According to r2SCAN, HfPd₆Ge (#65) has a colour CIELAB (L*) of 80, a colour CIELAB (a*) of 1, a colour CIELAB (b*) of -3 and a colour CIELAB (C*) of 3.
At the r2SCAN level, LaCoAl (#62) shows a field gradient Vzz (La) of 5.15 ×10²¹ V/m², a field gradient's asymmetry (La) of 0.56, a quadrupole coupling size (La) of 25.7 MHz, a highest NQR line (La) of 5.32 MHz, a field gradient Vzz (Co) of 3.46 ×10²¹ V/m² and a field gradient's asymmetry (Co) of 0.19.
According to r2SCAN, Cr₂P (dichromium phosphide) (#189) has a reflectance (450 nm) of 46 %, a reflectance (550 nm) of 48 %, a reflectance (633 nm) of 43 % and a reflectance (650 nm) of 43 %.
At the r2SCAN level, Y₂PdCu₃Al₄ (#115) shows a mean Bader charge (Y) of 1.70 e, a mean Bader charge (Pd) of -2.05 e, a mean Bader charge (Cu) of -2.01 e and a mean Bader charge (Al) of 1.17 e.